Compound & Space group & Case & Theory & Density of states within about 0.4 eV of the Fermi energy [states/eV per atom] \\
\hline
trigonal WMoAl10 & P312 & tin dopant on an aluminum site (site 5 of 5), 1/30 substitution & rSCAN & 0.194 \\
orthorhombic RuPtCu2Al8 & C222 & - & DFT (PBE) & 0.421 \\